First-principles data

Compound & System & Functional & Result \\
\hline
gaseous CoOCl2 & name: dichlorooxocobalt & ωB97X-D3(BJ) & Co–O distance 1.562 Å; centre-to-ligand Co–Cl distance 2.077 Å; angle between two Co–Cl bonds 145 °; Cl–Co–O interatomic angle 108 ° \\
vapor-phase conversion of Co(CO)3 and N2O to CoO(CO)3 and N2 via oxygen transfer & - & ωB97X-D3(BJ) & length of the newly formed Co–O bond in the first product 1.65 Å; Mayer bond order of the new Co-O bond in the first product 1.73; Hirshfeld partial charge on the Co atom of the first product 0.09 e \\
gaseous CoOCl⁻ & quartet, anion of: chlorooxocobalt & ωB97X-D3(BJ) & Co–O distance 1.659 Å; Co–Cl distance 2.198 Å; Cl–Co–O interatomic angle 180 ° \\
gaseous Co(OH)⁻ & quartet, anion of: hydroxocobalt & ωB97X-D3(BJ) & Co–O distance 1.868 Å \\
gaseous Co(OAc)2 & name: bis(acetato)cobalt & ωB97X-D3(BJ) & centre-to-ligand Co–O distance 2.024 Å; smallest O–Co–O valence angle 65 °; maximum bond angle θ(O-Co-O) 136 ° \\
gaseous CoOBr⁻ & quartet, anion of: bromooxocobalt & ωB97X-D3(BJ) & Co–O distance 1.660 Å; Co–Br distance 2.341 Å; Br–Co–O interatomic angle 180 ° \\
gaseous CoOBr & name: bromooxocobalt & ωB97X-D3(BJ) & Co–O distance 1.617 Å; Co–Br distance 2.267 Å; Br–Co–O interatomic angle 180 ° \\
gaseous Co(OMe)⁺ & quartet, cation of: methoxocobalt & ωB97X-D3(BJ) & Co–O distance 1.704 Å \\